(001) C1 Si1 Ti3 surface (space group Pnma, No. 62), slab thickness = 17.6 Å; hybrid DFT (HSE06); theoretical bandgap energy: 0.00 eV
Pt5 Rh1 (space group P4/mmm, No. 123), Pd at the Pt position (site 3 of 3), sublattice concentration 1/45; MS-PBEl; density of states within about 0.4 eV of the Fermi energy: 1.474 states/eV per atom